Computed values

Formula, Symmetry, Case, Theory, Remark, Result
N on O's site in amorphous Ga-Zn oxide (Ga:Zn = 1:2), -, "charge 0, with N bonded to Ga at 1.91 Å, Ga at 1.91 Å, Zn at 1.96 Å", r2SCAN meta-GGA, a learned potential made the glass, net atomic charge of that N from Bader analysis -1.20 e
Ni(C₂H₄) + CO dissociation channel of the isolated Ni(C₂H₄)(CO) molecule, -, -, CCSD(T)//ωB97X-D3(BJ), not checked against measurements; some of this molecule's thresholds have a large triples correction, bond dissociation energy (BDE) at 0 K 2.07 eV
the gas-phase dissociative electron attachment e⁻ + WCl5(NEtMe) → WCl4(NEtMe)⁻ + Cl, -, -, PBE0-D3(BJ)//ωB97X-D3(BJ), not checked against measurements, thermochemical threshold E_th(0 K) -0.48 eV
amorphous Si₃N₄ surface with 4.3 NH₂ nm⁻² and 4.3 NH nm⁻², -, "reaction [C2H4S2]H* + MoCl5 → [C2H4S2]MoCl4* + HCl at a full inhibitor layer of 1,2-ethanedithiol (bound by ethanedithiol + NH2* → C2H5S2* + NH3; 3.4 per nm²), less one molecule per cell,, cell footprint 1.16 nm²", HSE06-D3(BJ)//r2SCAN+rVV10, not checked against measurements; its edge-sharing tetrahedra may be unusually reactive; one patch of a glass that a learned potential made; the reference layer relaxed to a lower form; the slab has a lower form, "transition-state energy relative to the separated reactants -0.59 eV; activation energy from the adsorbed state 0.84 eV; final-state energy with products adsorbed, relative to reactants at infinite separation -1.21 eV; ΔE_rxn (separated reactants → separated products) -0.96 eV"
CH₃CO adsorbed on the Ir(111) surface, -, -, rev-vdW-DF2, this method missed its lab check, "formation energy E_f with respect to gaseous CH₄, H₂O and H₂ 1.29 eV"
Hf(NO₃)₄(cr), -, "hypothetical molecular crystal built by substitution into the Ti analogue's structure, P21/c, 4 f.u. per primitive cell", rev-vdW-DF2, -, density 3.119 g/cm^3; cell edge length parallel to the unique axis 13.606 Å; lowest optical phonon frequency at Γ 18 1/cm
"monoclinic ZrO₂(-111), hydroxylated (4.5 bridging OH per nm²)", -, "reaction O-H* + Ru(EtCp)2 → O-Ru(EtCp)* + EtCpH (Ru(EtCp)2 = bis(ethylcyclopentadienyl)ruthenium) at a full inhibitor layer of butylphosphonic acid (bound by BuPO3H2 + OH* → PC4H10O3* + H2O; 4.5 per nm²), less one molecule per cell,, cell footprint 1.33 nm²", rev-vdW-DF2//r2SCAN+rVV10, "not checked against measurements; from a constrained structure, not a true saddle; the reference layer relaxed to a lower form", "transition-state energy relative to the separated reactants 4.65 eV; activation energy from the adsorbed state 5.55 eV; ΔE_TS = E_TS(with inhibitor) − E_TS(without inhibitor), best site on each surface 3.77 eV"
"aqueous conversion of [HfCl2(OH)2(H2O)2] (distorted octahedral, singlet) to [HfCl2(OH)2(H2O)3] (capped octahedral, singlet)", -, liquid water as the balancing species, r2SCAN-D4/SMD//B3LYP-D4 with no outer waters, not checked against measurements, standard-state Gibbs free energy change (25 °C) 25.8 kJ/mol
D022 HfGa3, I4/mmm, -, r2SCAN + spin-orbit coupling + Boltzmann transport, the same calculation in r2SCAN missed its lab check, "electrical resistivity due to phonon scattering at 373 K, current along a 14.4 μΩ cm; phonon-limited electrical resistivity along c at 373 K 16.0 μΩ cm; direction-averaged phonon-limited resistivity at 373 K 14.9 μΩ cm"
bare AlN(10-10), -, "C atom (in C4H13N2Si; bonded to 3 H and N; one of 4 alike) of reacted SiH(NMe2)3 (split into C4H13N2Si (on Al and N) and C2H6N (on Al)), coverage 1.08 per nm²", r2SCAN on r2SCAN+rVV10 geometries, other products may be lower, "ground-state Bader charge of C 0.42 e; final-state Bader charge of C, including the core-hole charge -0.75 e; Bader electrons gained by the adsorbate upon core-hole creation (overestimates the charge transfer) 0.16; range of initial-state C 1s core-level shifts among like atoms (max − min) 0.74 eV"
SiH₃SiH₂ adsorbed on the Ru(10-15) surface, -, -, r2SCAN+rVV10//rev-vdW-DF2, "the same calculation in rev-vdW-DF2 missed its lab check; an adsorbate has partly split; some starts fell apart, so it may be short-lived", "E_f (vs. SiH₄(g), H₂(g)) -4.65 eV"
HF₂⁻-induced Si–H bond rupture in SiH₂(SiH₃)-H (a molecular model of silicon) in aqueous media, -, "with 3 extra explicit water molecules and 1 M etchant, via an associative route", LC-ωPBE-D3(BJ)/SMD//B3LYP-D4, this method missed its lab check, "reactant-complex free energy at 25 °C, referenced to the free reactants 29.7 kJ/mol; Gibbs energy change at 25 °C on going from the separated reactants to transition state 1 (Si-F formation accompanied by 2 H transfers) 72.0 kJ/mol; relative Gibbs energy of the intermediate adduct (25 °C, separated reactants taken as zero) 70.4 kJ/mol; Gibbs free energy of TS2 (Si–H bond cleavage with H transfer) relative to the separated reactants at 25 °C 77.8 kJ/mol; G_rel of the product complex (25 °C, reference: infinitely separated reactants) -45.1 kJ/mol"
"one ruthenium atom on an unsupported, defect-free monolayer of 1T-PtS₂", -, -, RPBE on r2SCAN+rVV10 geometries, the same calculation in r2SCAN+rVV10 missed its lab check; may not be converged, "E_b at the lowest-energy site, relative to the free atom (positive = bound) 3.60 eV; E_TS (through-sheet penetration, free atom = 0) -1.44 eV"
the gas-phase dissociation Ga(CH2tBu)Cl2⁺ → Ga(CH2tBu)Cl + Cl⁺, -, -, ωB97M-V//ωB97X-D3(BJ), not checked against measurements, reaction energy for dissociation at 0 K 7.88 eV
tetragonal ZrO₂ in P42/nmc with Y at 3.12% and Ga at 3.12% of the cation sites and O vacancies at 1.56% of the O sites for charge neutrality, -, "fully relaxed Zr₃₀YGaO₆₃ supercell, one special quasi-random structure", r2SCAN+rVV10, -, density 6.037 g/cm^3; ω_eff of the polar phonons 228 1/cm
a-InGaZnO (In:Ga:Zn = 3:1:1), -, "O atom (bonded to 2 In and 2 Ga; 3.79 Å from the defect) at interstitial H (charge -1; as a hydroxyl; nearest metals Zn at 2.3 Å, Zn at 2.4 Å, Ga at 2.5 Å, Ga at 2.6 Å and In at 2.6 Å)", HSE06 on r2SCAN geometries, "such values missed their lab check; a learned potential made the glass; it may ionize in a larger cell; metals trap two of the electrons, and in HSE06 such forms are almost never as stable as charge +1", C_Q (e²qQ/h) of ¹⁷O -2.03 MHz